Calculated properties

KTlI2 (#166), (11-20) face, 7.4 Å thick layer | DFT-HSE06 | calculated band-gap energy: 3.25 eV